Computed values

RPBE//rev-vdW-DF2 predicts that the reaction RuCp2* → Ru(cyclo[CCHCHCHCH])(Cp)* + H* on Ru(0001) precovered with 10.1 H per nm² (A = 1.59 nm²) (remark: the search may have missed a lower arrangement of the layer; the reactant is unbound in this method, so this means little) has a reaction barrier measured from the adsorbed reactant of 0.19 eV. RPBE//rev-vdW-DF2 gives the reaction CH2CHC* → CHCHC* + H* on Si-terminated hexagonal MoSi2(10-11) a reaction barrier measured from the adsorbed reactant of 0.75 eV. RPBE//rev-vdW-DF2 gives the reaction Rh(CH3C(O)CHC(CH2)O)(acac)2* → Rh(acac)2* + CH3C(O)CHC(CH2)O* on Rh(111) precovered with 15.9 Si per nm² (1.57 nm² cell, acac: acetylacetonate) (remark: the saddle has no imaginary mode on a rigid slab; the saddle is mainly another motion than the bond's breaking) a reaction barrier measured from the adsorbed reactant of 0.07 eV and an Ea,rev (from separately adsorbed products) of 2.12 eV. r²SCAN+rVV10//rev-vdW-DF2 predicts that splitting of CHCCH* into co-products CHC* and CH* on the (110) face of molybdenum (remark: the same calculation in rev-vdW-DF2 missed its lab check) has a reaction barrier measured from the adsorbed reactant of 0.51 eV. RPBE//rev-vdW-DF2 predicts that the dissociation of adsorbed MoF3 into adsorbed MoF2 and F on Mo/N-terminated β-Mo2N(001) has a reaction barrier measured from the adsorbed reactant of 0.54 eV. RPBE//rev-vdW-DF2 gives the elementary step CH3NHC* → CH3NC* + H* on the Si-terminated (011) surface of MnP-type RhSi (axes b < a < c) a reaction barrier measured from the adsorbed reactant of 1.07 eV. RPBE//rev-vdW-DF2 predicts that the elementary step HCO* → CH* + O* on O-covered Ir(111) with 7.8 preadsorbed O atoms per nm² (A = 1.03 nm²) has a reaction barrier measured from the adsorbed reactant of 1.96 eV, an Ea,rev (from separately adsorbed products) of 0.94 eV and a TS energy shift, covered minus clean surface, gas-referenced of 1.33 eV. rev-vdW-DF2 gives scandium–ligand bond scission Sc(CH3C(O)CHC(CH2)O)* → Sc* + CH3C(O)CHC(CH2)O* on Al/Sc-terminated Al3Sc(111) (remark: this method missed its lab check; the saddle has no imaginary mode on a rigid slab; DFT didn't follow the whole path) a reaction barrier measured from the adsorbed reactant of 1.90 eV. RPBE//rev-vdW-DF2 predicts that the reaction cyclo[CH2CH2CHCHCH]* → CpH* + H* on Si/Ti-terminated C54-TiSi2(131) (axes a < b < c) has a reaction barrier measured from the adsorbed reactant of 0.56 eV. r²SCAN+rVV10//rev-vdW-DF2 gives splitting of CH3NH2* into CH3* + NH2* on the mixed cobalt/silicon-terminated CoSi(100) surface (remark: the same calculation in rev-vdW-DF2 missed its lab check; only an estimate, as no saddle converged; the slab's lower magnetic state isn't used) a reaction barrier measured from the adsorbed reactant of 1.83 eV and an ETS − E(gas-phase reactant) of 0.22 eV.